Relaxed structures from a DFT study of an O vacancy near the interface of HfSiO4 on Si(001)

They can include metastable forms and reference structures, such as a clean host or a free molecule. Learned potentials proposed many of the starting structures, and made any amorphous part.

A periodic cell (H8Hf38O175Si246, charge +1, net moment 1 μB), relaxed in HSE06:
467
Lattice="10.8885 10.8885 0 -10.8885 10.8885 0 -1.2979 0.0441 32.6726" pbc="T T T"
O 1.203 3.931 0.098
O 3.615 6.797 0.06
O -1.645 12.312 0.112
O 9.262 12.329 0.145
O 1.194 14.839 0.083
O 3.582 17.724 0.083
Si 4.849 5.758 0.435
Si 4.815 16.678 0.433
Si 0.259 5.219 0.496
Si -5.234 10.278 0.548
Si 5.648 10.255 0.455
Si 0.233 16.115 0.473
Si 7.443 8.664 0.637
Si -2.801 13.379 0.568
Si 8.119 13.397 0.634
Si 2.592 7.912 0.742
Si -3.452 8.673 0.678
Si -0.541 11.244 0.696
Si 10.369 11.256 0.706
Si 2.537 18.819 0.744
Si 2.281 2.875 0.763
Si 2.276 13.79 0.755
Si -1.558 4.188 1.746
Si -1.588 15.066 1.696
Si -4.443 6.88 1.8
Si 6.46 6.881 1.793
Si 6.5 12.138 1.766
Si -4.374 12.154 1.805
Si 3.859 4.144 1.9
Si -7.05 9.529 1.882
Si 3.868 9.531 1.859
Si -1.686 9.589 1.911
Si 9.202 9.586 1.886
Si 3.846 15.052 1.9
Si 1.04 12.313 2.044
Si 1.046 1.423 2.076
Si 1.128 6.73 2.075
Si 1.1 17.613 2.075
Si -2.999 5.501 3.094
Si 5.2 13.586 3.145
Si -2.995 16.382 3.086
Si -0.31 8.188 3.231
Si 2.475 10.892 3.223
Si -5.681 13.588 3.172
Si -0.325 19.075 3.23
Si -0.303 2.864 3.307
Si -5.763 8.151 3.297
Si 5.142 8.158 3.288
Si -8.416 10.89 3.254
Si -3.008 10.936 3.309
Si 7.869 10.929 3.283
Si -0.321 13.747 3.276
Si 2.529 5.429 3.391
Si 2.514 16.322 3.392
Si -4.313 14.991 4.506
Si 6.568 14.984 4.493
Si -1.688 6.832 4.56
Si -4.381 9.544 4.621
Si 1.096 9.539 4.572
Si 6.516 9.545 4.62
Si -7.07 12.283 4.584
Si -1.648 12.333 4.62
Si 3.814 12.285 4.565
Si 9.23 12.328 4.608
Si -1.69 17.714 4.562
Si 1.084 20.42 4.582
Si 1.094 4.117 4.692
Si 3.837 6.837 4.701
Si 1.078 14.998 4.675
Si 3.825 17.72 4.709
Si -0.269 0.045 5.92
Si -5.661 5.434 5.944
Si -0.256 10.935 5.923
Si -5.656 16.331 5.949
Si 2.457 2.722 5.984
Si -3.008 2.786 5.953
Si -0.304 5.51 5.958
Si -3.012 8.182 5.963
Si 2.436 8.213 5.986
Si 7.876 8.179 5.965
Si -5.731 10.924 5.965
Si 5.154 10.929 5.952
Si 2.45 13.608 5.972
Si -3 13.677 5.965
Si -0.302 16.392 5.96
Si 2.43 19.096 5.994
Si -1.644 4.133 7.322
Si -4.347 6.81 7.338
Si 1.06 6.859 7.316
Si -7.091 9.572 7.34
Si -1.626 9.567 7.276
Si 3.799 9.58 7.335
Si 9.26 9.567 7.278
Si -9.804 12.257 7.329
Si -4.361 12.295 7.301
Si 1.091 12.258 7.336
Si 6.521 12.3 7.293
Si -7.054 14.996 7.296
Si -1.636 15.023 7.335
Si 3.83 14.991 7.293
Si -4.345 17.705 7.345
Si 1.062 17.737 7.325
Si 2.449 5.483 8.625
Si -2.992 10.919 8.636
Si 7.889 10.926 8.627
Si 2.458 16.366 8.638
Si -0.28 2.757 8.665
Si -2.988 5.473 8.715
Si -5.723 8.188 8.681
Si -0.282 8.224 8.669
Si 5.162 8.198 8.679
Si -8.448 10.92 8.71
Si 2.446 10.922 8.717
Si -0.27 13.644 8.681
Si -5.705 13.652 8.667
Si 5.18 13.652 8.669
Si -2.983 16.367 8.719
Si -0.28 19.113 8.666
Si -1.664 1.393 10.006
Si 1.104 4.131 9.994
Si -7.098 6.829 10.036
Si 3.777 6.834 10.019
Si -1.626 6.866 10.036
Si -4.336 9.559 10.017
Si 6.547 9.575 10.013
Si -7.059 12.303 10.019
Si -1.659 12.276 10.016
Si 3.834 12.307 10.03
Si 1.122 15.013 10.015
Si -1.624 17.765 10.037
Si -4.367 4.11 10.063
Si -9.811 9.547 10.055
Si 1.074 9.549 10.057
Si -4.364 14.998 10.056
Si -0.233 16.402 11.349
Si -3.017 2.722 11.41
Si -5.73 5.489 11.413
Si -0.244 5.5 11.356
Si -8.448 8.184 11.42
Si -2.991 8.203 11.411
Si 2.43 8.176 11.416
Si -11.199 10.923 11.361
Si -5.696 10.936 11.36
Si -0.306 10.921 11.377
Si 5.194 10.943 11.374
Si -3.02 13.608 11.408
Si -8.402 13.688 11.353
Si 2.507 13.685 11.389
Si -5.741 16.382 11.382
Si -2.994 19.115 11.398
Si -9.786 12.3 12.613
Si 1.111 12.294 12.638
Si -1.619 15.036 12.635
Si -1.625 4.138 12.661
Si -7.038 9.574 12.705
Si 3.836 9.568 12.695
Si -4.392 17.76 12.722
Si -4.37 6.85 12.768
Si 1.077 6.814 12.806
Si -1.648 9.571 12.783
Si -4.394 12.255 12.812
Si 6.507 12.263 12.823
Si -7.072 15.032 12.778
Si 3.842 15.029 12.829
Si 1.089 17.712 12.806
Si -1.649 20.477 12.78
Si -0.212 2.788 13.936
Si -0.201 13.71 13.927
Si 2.449 10.926 13.991
Si -8.443 10.954 13.967
Si -3.018 16.348 13.98
Si -3.001 5.429 14.056
Si -0.315 8.18 14.146
Si -5.696 8.269 14.137
Si 5.174 8.265 14.119
Si -0.304 19.092 14.129
Si 2.479 5.487 14.186
Si -3.038 10.874 14.182
Si 7.859 10.887 14.196
Si -5.76 13.648 14.169
Si 5.185 13.65 14.223
Si 2.482 16.394 14.205
Si -1.583 12.379 15.219
Si -1.57 1.476 15.281
Si 1.082 4.068 15.433
Si -9.727 9.589 15.363
Si 1.149 9.551 15.389
Si -4.333 15.029 15.437
Si -1.778 17.745 15.395
Si -1.762 6.846 15.459
Si -7.012 6.905 15.539
Si 3.859 6.894 15.522
Si -7.221 12.293 15.461
Si 3.702 12.268 15.452
Si 1.083 14.977 15.455
Si -4.264 4.1 15.567
Si -4.34 9.505 15.687
Si 6.534 9.501 15.658
Si -0.125 11.128 16.509
Si -0.443 5.345 16.633
Si -11.007 11.104 16.568
Si -2.633 13.923 16.628
Si -0.534 16.212 16.593
Si -5.248 5.899 16.707
Si -5.249 16.794 16.668
Si -2.499 3.011 16.789
Si 2.734 8.517 16.835
Si -8.141 8.569 16.801
Si -5.995 10.812 16.777
Si 4.9 10.782 16.796
Si 2.085 13.332 16.84
Si -3.535 7.555 16.916
Si -8.854 13.337 16.884
Si -3.537 18.453 16.859
O -1.626 15.121 17.12
O -1.489 4.235 17.245
O 0.947 12.169 17.226
O -9.97 12.169 17.323
O 3.858 9.625 17.506
O -7.036 9.677 17.505
H -0.943 10.466 17.562
H -0.874 21.257 17.613
O 0.37 6.171 17.774
O 0.09 17.037 17.842
O -5.566 11.789 18.035
O -2.909 13.09 17.977
H -5.619 16.385 18.048
O -2.643 2.109 18.111
H -5.638 5.527 18.089
O 5.378 11.692 18.077
O -8.842 8.24 18.244
O 2.14 8.17 18.338
O 2.545 13.753 18.318
O -8.493 13.819 18.393
O -3.225 7.521 18.531
O -3.231 18.461 18.48
Hf 0.563 18.158 19.313
Hf 0.654 7.118 19.446
Hf -1.734 12.657 19.48
O 3.187 11.437 19.575
Si -6.06 11.912 19.554
Si 4.793 11.879 19.567
O -0.112 13.804 19.579
O -0.088 11.217 19.704
O -7.657 11.519 19.69
O -0.94 8.503 19.821
O -0.997 19.594 19.763
Hf 3.196 9.385 19.87
O -11.115 11.431 19.869
Hf 1.548 12.93 19.911
Hf -2.007 1.794 19.953
Hf -7.671 9.408 19.955
O -2.821 11.021 19.975
Hf -9.334 12.982 20.026
O -1.011 5.889 20.091
O -6.774 7.698 20.099
O -0.037 3.301 20.232
O 5.053 13.322 20.21
O 4.303 15.908 20.244
O 4.216 7.747 20.252
O -9.607 9.255 20.328
O -5.424 10.596 20.33
O 7.525 11.398 20.314
O -5.729 13.32 20.255
O 1.891 17.155 20.269
Hf -2.637 7.256 20.412
O 1.296 9.075 20.447
O -6.449 15.904 20.353
Hf -2.672 18.34 20.361
O -2.5 3.681 20.503
Si -0.185 9.813 20.498
O 5.255 10.562 20.455
Si -0.197 20.81 20.515
O 2.066 6.277 20.55
Si 3.454 17.214 20.709
Si -1.107 4.406 20.815
Si 3.655 6.351 20.858
O -2.503 13.764 20.888
Si -3.893 10.459 20.989
Si 4.202 14.481 21.011
O -8.113 14.031 21.144
O 2.667 14.057 21.107
Si -6.581 14.451 21.059
O -3.519 8.905 21.288
O 7.681 9.147 21.329
Si 6.648 10.476 21.441
O -4.029 17.368 21.649
O -3.857 6.211 21.701
O 1.445 11.74 21.832
O -7.667 9.809 22.02
O 3.212 9.777 22.04
O -0.713 10.065 21.999
O -9.41 11.885 21.968
O -1.478 1.679 22.111
O -0.565 20.838 22.078
O -3.899 11.378 22.329
Si -1.851 14.088 22.305
O 3.506 17.36 22.292
O -0.899 4.775 22.381
O -1.655 7.395 22.361
O -1.415 15.623 22.422
O -1.671 18.281 22.383
O 4.046 6.458 22.459
O 4.913 14.718 22.5
O 5.758 9.368 22.601
O -5.941 14.678 22.593
Si 2.705 11.202 22.688
O 6.98 11.517 22.685
O -0.665 13.102 22.729
Si -8.15 11.17 22.782
O 3.879 12.23 22.911
O -5.372 9.045 23.057
Si 8.109 12.59 23.131
O -7.004 12.219 23.19
Hf -4.894 16.478 23.243
Hf -3.503 19.108 23.25
Hf -4.317 4.959 23.328
Si -1.275 6.099 23.263
Hf -3.751 7.946 23.253
Hf 4.117 8.386 23.333
Hf -11.011 11.317 23.326
Hf -0.085 11.296 23.342
O -3.125 13.776 23.346
Si -1.517 16.955 23.311
O -3.452 3.123 23.395
Hf -6.875 7.923 23.508
Si -3.393 12.192 23.596
O -5.252 6.716 23.987
O 2.137 7.98 23.992
O -2.987 16.992 24.047
O 1.815 18.814 23.976
O -2.668 5.896 24.088
O 5.69 7.333 24.117
O -9.009 10.814 24.126
O 1.909 10.899 24.094
O -0.002 6.312 24.213
Hf 4.524 13.568 24.23
O -2.107 11.512 24.267
O -0.237 17.012 24.283
O -1.89 1.069 24.371
Hf -6.332 13.656 24.374
O 7.796 9.328 24.733
O -4.659 12.237 24.677
O -3.027 8.914 24.773
Si 1.34 6.861 24.878
Si 1.126 17.648 24.88
O -0.264 20.918 24.942
O -0.157 9.958 24.988
O 5.61 12.189 25.077
O -5.378 15.436 25.101
O 2.384 5.658 25.192
O 3.992 9.319 25.178
O 5.628 15.167 25.191
O 2.273 16.521 25.165
O -7.987 14.037 25.316
O 2.948 14.006 25.33
O -7.184 8.782 25.388
Hf -9.295 9.354 25.701
Hf 1.799 9.47 25.752
Hf -1.94 10.075 25.828
Hf 8.882 10.447 25.854
Si 2.447 4.418 26.218
O 1.041 7.711 26.212
Si 2.465 15.282 26.198
O 0.842 18.499 26.234
Si -4.887 11.913 26.308
O -5.991 10.793 26.388
Si 5.904 12.018 26.631
Si -6.434 9.271 26.739
Si 4.565 9.291 26.708
O -5.485 13.359 26.677
O -3.505 11.433 26.928
O 7.472 11.702 26.949
O -1.102 11.953 26.948
O -1.02 1.21 27.003
O 1.02 4.293 26.973
O 1.032 15.144 26.963
O 5.624 8.122 27.052
Hf -5.197 4.42 27.224
O -5.183 8.39 27.247
O -9.751 10.542 27.23
O 1.222 10.656 27.219
O 5.175 10.696 27.164
Hf -5.233 15.33 27.183
O 5.546 13.388 27.363
O -7.336 15.514 27.419
O 3.558 15.544 27.402
O -1.916 20.132 27.427
O -1.888 9.061 27.507
O 3.183 9.144 27.515
O -3.314 15.479 27.685
O -3.268 4.69 27.768
O -7.632 9.269 27.774
Si 0.189 11.641 27.83
Si -10.656 11.64 27.861
O -9.686 12.868 28.378
O 1.085 12.891 28.414
O -5.756 6.195 28.6
Si 5.796 7.631 28.611
O -5.673 16.99 28.615
Si -5.117 7.687 28.74
Hf -2.488 11.888 28.67
Hf 8.422 12.027 28.733
Hf 0.594 4.06 28.823
Hf 0.558 14.963 28.799
O -1.32 3.193 28.938
O -1.361 14.019 28.864
Si -2.281 15.403 28.948
Si -2.42 19.813 28.917
Si -2.245 4.593 29.014
Si -2.421 8.817 29.003
O -3.511 18.596 28.979
O -0.907 5.581 29.095
O -3.528 7.632 29.112
O -7.224 11.738 29.09
O 3.509 11.725 29.055
O -0.988 16.43 29.051
O -0.589 11.142 29.192
O -11.46 11.22 29.233
O -5.668 14.618 29.371
O -3.052 10.211 29.515
O 7.85 10.294 29.5
Si -8.494 12.552 29.55
O 4.876 8.504 29.582
Si 2.291 12.581 29.576
O -3.813 12.904 29.611
O 5.248 14.763 29.561
Hf 3.663 5.025 29.707
O 1.637 5.681 29.66
Hf 3.362 9.778 29.69
Hf 3.646 15.961 29.692
O 1.563 16.59 29.654
O -5.994 8.51 29.793
Hf -7.524 9.788 29.816
O 7.148 12.997 29.791
O -1.087 19.402 29.821
O -1.085 8.471 29.91
O 1.629 8.784 29.933
O -8.452 14.167 29.89
O 2.397 14.197 29.862
O -9.263 8.745 30.022
Si -4.403 14.205 30.327
O -3.235 15.357 30.265
Si -4.353 3.433 30.446
O -3.161 4.565 30.357
Hf 0.149 17.9 30.436
Hf 0.198 6.999 30.454
O -9.223 11.477 30.539
O 1.571 11.567 30.624
Hf -10.687 10.084 30.762
Hf 0.21 10.093 30.779
O 4.001 5.35 31.581
O 3.872 10.265 31.571
O 3.937 16.293 31.578
O -6.993 10.349 31.673
O -0.988 16.975 31.731
O -0.922 6.09 31.761
H 6.567 8.308 31.94
O -4.82 13.971 31.859
H -4.332 8.346 31.973
O 6.113 14.094 31.978
O 0.446 8.42 32.078
O -11.875 10.83 32.078
O -1.038 10.781 32.066
O 0.351 19.298 32.093
H -9.237 13.098 32.321
H 1.671 13.141 32.323

A periodic cell (H8Hf38O175Si246), relaxed in HSE06:
467
Lattice="10.8885 10.8885 0 -10.8885 10.8885 0 -1.2979 0.0441 32.6726" pbc="T T T"
O 1.192 3.936 0.1
O 3.597 6.818 0.099
O 1.19 14.825 0.099
O 3.597 17.708 0.098
O -1.639 12.315 0.164
O 9.249 12.315 0.164
Si 4.826 5.772 0.448
Si 4.825 16.661 0.447
Si 0.245 5.227 0.475
Si -5.262 10.248 0.463
Si 5.627 10.248 0.461
Si 0.245 16.116 0.476
Si -3.463 8.659 0.647
Si 7.426 8.659 0.646
Si -2.779 13.39 0.637
Si 8.109 13.39 0.636
Si 2.551 7.927 0.735
Si -0.537 11.235 0.71
Si 10.351 11.234 0.709
Si 2.551 18.816 0.734
Si 2.273 2.887 0.767
Si 2.272 13.776 0.766
Si -1.565 4.184 1.74
Si -1.565 15.072 1.741
Si -4.441 6.876 1.805
Si 6.448 6.875 1.804
Si -4.401 12.131 1.772
Si 6.487 12.131 1.77
Si 3.843 4.152 1.912
Si -7.044 9.527 1.866
Si 3.845 9.527 1.865
Si -1.704 9.576 1.9
Si 9.184 9.575 1.899
Si 3.843 15.04 1.911
Si 1.039 1.414 2.062
Si 1.104 6.729 2.07
Si 1.039 12.303 2.063
Si 1.105 17.618 2.07
Si -3.003 5.491 3.099
Si -3.003 16.38 3.099
Si -0.332 8.177 3.232
Si -8.42 10.883 3.241
Si 2.47 10.884 3.24
Si -5.695 13.574 3.158
Si 5.193 13.573 3.156
Si -0.332 19.065 3.232
Si -0.314 2.851 3.299
Si -5.764 8.151 3.293
Si 5.124 8.151 3.291
Si -3.035 10.921 3.292
Si 7.853 10.921 3.29
Si -0.313 13.74 3.3
Si 2.507 5.431 3.393
Si 2.507 16.319 3.393
Si -4.326 14.975 4.501
Si 6.562 14.974 4.5
Si -1.698 6.819 4.57
Si -4.389 9.535 4.626
Si 1.081 9.526 4.575
Si 6.499 9.535 4.625
Si -7.08 12.275 4.58
Si -1.666 12.319 4.61
Si 3.809 12.274 4.58
Si 9.221 12.318 4.609
Si -1.698 17.708 4.57
Si 1.079 20.414 4.575
Si 1.08 4.105 4.689
Si 3.821 6.829 4.705
Si 1.081 14.994 4.69
Si 3.821 17.716 4.705
Si -0.275 10.922 5.92
Si 10.612 10.921 5.92
Si -5.67 16.316 5.945
Si 5.218 16.314 5.945
Si 2.445 2.711 5.984
Si -0.314 5.493 5.965
Si -3.024 8.17 5.969
Si 2.422 8.2 5.991
Si 7.864 8.17 5.968
Si -5.744 10.915 5.964
Si 5.145 10.915 5.964
Si 2.445 13.599 5.984
Si -3.014 13.662 5.961
Si 7.873 13.661 5.96
Si -0.314 16.381 5.964
Si 2.42 19.087 5.992
Si -1.651 4.117 7.332
Si -4.358 6.798 7.343
Si 1.052 6.84 7.322
Si -7.102 9.562 7.341
Si -1.636 9.553 7.279
Si 3.787 9.563 7.342
Si 9.251 9.553 7.28
Si -9.815 12.245 7.332
Si 1.076 12.245 7.334
Si -4.373 12.283 7.301
Si 6.515 12.282 7.302
Si -7.066 14.983 7.298
Si -1.65 15.007 7.333
Si 3.822 14.981 7.299
Si -4.358 17.688 7.344
Si 1.051 17.727 7.322
Si 2.443 5.468 8.636
Si -3.005 10.905 8.636
Si 7.882 10.904 8.638
Si 2.442 16.354 8.636
Si -0.288 2.739 8.678
Si -2.999 5.457 8.719
Si -5.737 8.177 8.682
Si -0.291 8.207 8.669
Si 5.152 8.178 8.685
Si -8.46 10.906 8.714
Si 2.431 10.907 8.717
Si -5.718 13.638 8.668
Si -0.286 13.628 8.68
Si 5.169 13.636 8.671
Si -2.998 16.348 8.719
Si -0.295 19.093 8.669
Si -1.674 1.371 10.018
Si 1.103 4.111 10.007
Si -7.117 6.816 10.032
Si -1.634 6.85 10.036
Si 3.772 6.818 10.034
Si -4.347 9.546 10.018
Si 6.54 9.547 10.025
Si -7.068 12.289 10.024
Si -1.673 12.259 10.017
Si 3.821 12.288 10.031
Si 1.105 14.999 10.012
Si -1.637 17.74 10.042
Si -4.38 4.091 10.062
Si -9.826 9.528 10.053
Si 1.065 9.531 10.057
Si -4.378 14.982 10.061
Si -3.039 2.698 11.412
Si -5.751 5.471 11.399
Si -0.252 5.485 11.357
Si -8.466 8.166 11.419
Si -3.001 8.188 11.406
Si 2.424 8.167 11.425
Si -11.209 10.895 11.37
Si -5.706 10.922 11.366
Si -0.318 10.9 11.373
Si 5.183 10.922 11.376
Si -3.038 13.587 11.409
Si -8.4 13.67 11.373
Si 2.489 13.669 11.381
Si -5.748 16.362 11.399
Si -0.254 16.372 11.359
Si -3.005 19.077 11.416
Si -1.641 4.116 12.646
Si -9.788 12.27 12.617
Si 1.098 12.274 12.63
Si -1.642 15.002 12.648
Si -4.39 6.831 12.745
Si -7.055 9.557 12.698
Si 3.833 9.557 12.71
Si 1.07 6.801 12.806
Si -1.66 9.555 12.783
Si -4.406 12.24 12.825
Si 6.486 12.24 12.834
Si -7.065 15.011 12.809
Si 3.827 15.009 12.817
Si -4.395 17.72 12.757
Si 1.071 17.689 12.805
Si -1.661 20.447 12.791
Si -0.233 2.758 13.914
Si -0.237 13.653 13.93
Si -3.032 5.403 14.025
Si -8.442 10.932 13.983
Si 2.444 10.934 13.993
Si -3.034 16.284 14.027
Si -5.712 8.247 14.115
Si -0.321 8.171 14.141
Si 5.17 8.246 14.136
Si -0.317 19.059 14.143
Si 2.47 5.477 14.19
Si -3.05 10.855 14.187
Si 7.842 10.858 14.204
Si -5.744 13.632 14.215
Si 5.152 13.633 14.228
Si 2.465 16.364 14.192
Si -1.579 1.446 15.272
Si -1.591 12.324 15.267
Si 1.054 4.041 15.398
Si -1.799 6.826 15.412
Si -9.731 9.561 15.368
Si 1.149 9.558 15.371
Si 1.052 14.938 15.42
Si -1.793 17.708 15.409
Si -7.017 6.874 15.512
Si 3.856 6.875 15.535
Si -7.221 12.273 15.486
Si 3.668 12.276 15.493
Si -4.294 14.953 15.545
Si -4.277 4.073 15.551
Si -4.369 9.488 15.668
Si 6.523 9.486 15.686
Si -0.498 5.306 16.567
Si -11.016 11.077 16.565
Si -0.14 11.073 16.564
Si -0.534 16.171 16.587
Si -5.257 5.875 16.684
Si -5.263 16.758 16.686
Si -2.526 2.966 16.781
Si -8.131 8.531 16.783
Si 2.732 8.534 16.808
Si -5.995 10.793 16.81
Si 4.89 10.794 16.818
Si -2.564 13.822 16.776
Si -3.559 7.543 16.872
Si -8.885 13.329 16.861
Si 2 13.326 16.872
Si -3.549 18.412 16.871
O -1.522 4.199 17.22
O -1.569 15.064 17.197
O -9.988 12.151 17.321
O 0.892 12.15 17.3
O -7.051 9.651 17.509
O 3.834 9.651 17.506
H -0.901 10.331 17.598
H -0.894 21.212 17.587
O 0.306 6.185 17.665
O 0.176 16.998 17.789
O -2.686 2.056 18.091
H -5.651 5.513 18.067
O -5.532 11.702 18.099
O 5.336 11.706 18.11
O -2.708 12.931 18.098
H -5.641 16.393 18.073
O -8.797 8.149 18.225
O 2.065 8.217 18.266
O -8.534 13.862 18.345
O 2.336 13.853 18.36
O -3.253 7.54 18.483
O -3.208 18.369 18.478
Hf 0.581 7.178 19.297
Hf 0.652 18.087 19.288
O 3.135 11.544 19.626
O -7.718 11.557 19.62
Si -6.086 11.909 19.597
Si 4.762 11.897 19.605
O -0.977 8.575 19.763
O -11.246 11.311 19.818
O -0.321 11.364 19.833
O -0.945 19.379 19.8
Hf -2.063 1.718 19.947
Hf -7.654 9.449 19.917
Hf 3.182 9.436 19.89
O -1.08 5.891 20.003
Hf -2.053 12.689 19.966
Hf -9.353 13.012 19.984
Hf 1.476 13.033 20.002
O -0.112 3.262 20.148
O -6.736 7.742 20.065
O 4.145 7.752 20.068
O -0.164 14.173 20.105
O 5.071 13.345 20.224
O -5.791 13.36 20.213
O -6.548 15.959 20.247
O 1.948 6.27 20.308
O 1.26 9.231 20.324
O -9.601 9.252 20.262
O -3.387 11.331 20.322
O 7.496 11.275 20.293
O 4.343 15.947 20.253
O 1.958 17.152 20.339
O -2.557 3.639 20.445
Hf -2.644 7.304 20.353
O -2.581 14.577 20.432
Hf -2.664 18.147 20.365
Si -0.237 9.866 20.494
O 5.189 10.549 20.47
O -5.681 10.555 20.47
Si -0.229 20.714 20.491
Si -1.204 15.445 20.608
Si -1.172 4.393 20.714
Si 3.515 6.394 20.721
Si 3.532 17.274 20.733
Si -6.63 14.532 21
Si 4.235 14.519 21.008
O -8.171 14.083 21.08
O 2.692 14.093 21.094
O 7.592 8.976 21.243
O -3.292 9.004 21.26
Si -4.25 10.389 21.436
Si 6.615 10.359 21.427
O -3.835 6.244 21.659
O -3.864 17.128 21.658
O -9.503 11.849 21.873
O 1.377 11.86 21.893
O -7.721 9.778 22.043
O -1.561 1.643 22.096
O 3.162 9.777 22.054
O -0.624 9.92 22.055
O -1.565 12.559 22.12
O -0.588 20.772 22.057
O -0.915 15.638 22.238
O -0.925 4.74 22.285
O -7.244 6.606 22.306
O 3.621 6.606 22.298
O -1.594 7.368 22.337
O -1.599 18.238 22.302
O -5.979 14.779 22.494
O 4.904 14.775 22.497
O -5.15 9.248 22.602
O 5.743 9.244 22.593
O 6.92 11.447 22.645
Si -8.228 11.201 22.708
Si 2.654 11.198 22.713
O -3.971 11.449 22.678
O -7.067 12.257 22.923
O 3.816 12.256 22.929
Si -2.872 12.56 23.133
Si 8.018 12.551 23.114
Si -1.224 6.043 23.209
Hf -3.536 8.013 23.186
Si -1.216 16.916 23.178
Hf -3.538 18.892 23.181
Hf -4.324 5.041 23.322
Hf -6.736 8.202 23.347
Hf 4.134 8.205 23.33
Hf -11.076 11.279 23.301
Hf -0.194 11.295 23.309
Hf -4.328 15.93 23.333
O -3.545 3.106 23.355
O -3.571 13.99 23.385
O -5.139 6.972 23.901
O 5.743 6.973 23.895
O -2.63 5.902 24.044
O -8.79 7.997 24.029
O 2.09 7.995 24.032
O -2.625 16.792 24.023
O -9.049 10.905 24.085
O 1.837 10.906 24.095
O 0.046 17.095 24.147
O 0.049 6.193 24.165
Hf -6.313 13.58 24.2
Hf 4.561 13.584 24.199
O 8.907 11.881 24.342
O -1.985 11.89 24.361
O 7.867 9.128 24.648
O -3.031 9.13 24.663
Si 1.339 6.825 24.882
Si 1.336 17.715 24.871
O -0.237 20.924 24.948
O -0.241 10.036 24.953
O -5.239 12.194 25.033
O 5.669 12.212 25.015
O -5.259 4.388 25.16
O 2.429 5.671 25.226
O -6.921 9.227 25.185
O 3.964 9.22 25.175
O -5.263 15.28 25.168
O 2.422 16.558 25.221
O -7.873 14.02 25.326
O 3.007 14.019 25.334
Hf -9.153 9.44 25.719
Hf 1.73 9.443 25.719
Hf -2.032 10.322 25.801
Hf 8.859 10.319 25.794
Si 2.526 4.394 26.213
O 0.947 7.69 26.19
Si 2.521 15.287 26.215
O 0.946 18.579 26.182
Si -4.987 11.99 26.591
Si 5.907 11.995 26.574
Si -6.376 9.283 26.713
Si 4.513 9.286 26.702
O 1.074 4.267 26.941
O -3.453 11.565 26.922
O 7.438 11.562 26.913
O 1.072 15.162 26.948
O -1.067 1.175 26.961
O -1.069 12.065 26.97
O -5.258 8.172 27.081
O 5.634 8.181 27.078
O -5.836 10.74 27.106
O 5.048 10.749 27.077
Hf -5.178 4.431 27.209
O -9.693 10.648 27.2
O 1.191 10.642 27.209
Hf -5.179 15.318 27.217
O -5.256 13.392 27.308
O 5.638 13.393 27.3
O -1.914 9.183 27.419
O -7.299 15.501 27.449
O 3.591 15.509 27.445
O -1.913 20.068 27.411
O -7.745 9.116 27.537
O 3.148 9.121 27.534
O -3.264 4.725 27.739
O -3.263 15.611 27.744
Si -10.688 11.665 27.825
Si 0.199 11.664 27.831
O -9.77 12.902 28.411
O 1.12 12.902 28.412
Si -5.103 7.655 28.634
Si 5.785 7.659 28.629
O -5.71 17.038 28.646
O -5.707 6.146 28.652
Hf -2.487 11.984 28.682
Hf 8.401 11.984 28.675
Hf 0.593 4.095 28.783
Hf 0.593 14.982 28.789
O -1.326 3.209 28.881
Si -2.422 8.897 28.915
O -1.326 14.098 28.889
Si -2.421 19.783 28.908
Si -2.247 4.597 28.987
O -3.519 7.694 29.004
Si -2.246 15.485 28.992
O -3.519 18.581 28.998
O -0.927 5.604 29.07
O -7.367 11.733 29.087
O 3.526 11.732 29.082
O -0.927 16.493 29.074
O -11.483 11.186 29.187
O -0.595 11.188 29.194
O -3.048 10.271 29.48
O 7.842 10.269 29.471
O 1.61 5.713 29.65
O -5.999 8.562 29.601
O 4.89 8.564 29.598
Si -8.595 12.583 29.593
Si 2.298 12.582 29.59
O -5.636 14.707 29.558
O 5.252 14.702 29.555
Hf 3.675 5.043 29.711
Hf -7.548 9.781 29.691
Hf 3.339 9.781 29.687
Hf 3.677 15.929 29.712
O 1.61 16.601 29.654
O -1.097 8.505 29.834
O -3.717 12.969 29.785
O 7.174 12.966 29.781
O -1.096 19.392 29.829
O -9.285 8.787 29.939
O 1.603 8.784 29.938
O -8.491 14.197 29.895
O 2.4 14.195 29.895
O -3.166 4.548 30.329
O -3.166 15.439 30.334
Si -4.337 3.398 30.431
Hf 0.166 7.012 30.411
Si -4.338 14.289 30.435
Hf 0.166 17.9 30.413
O -9.329 11.562 30.623
O 1.566 11.558 30.62
Hf -10.709 10.1 30.752
Hf 0.183 10.099 30.754
O 3.963 5.385 31.601
O -7.046 10.262 31.588
O 3.844 10.26 31.585
O 3.965 16.273 31.602
O -0.946 6.094 31.742
O -0.947 16.984 31.744
H -4.334 8.302 31.953
H 6.556 8.302 31.952
O -4.765 14.076 31.969
O 6.126 14.074 31.966
O 0.408 8.419 32.067
O -11.93 10.783 32.074
O -1.038 10.783 32.077
O 0.407 19.309 32.067
H -9.22 13.121 32.34
H 1.666 13.119 32.338
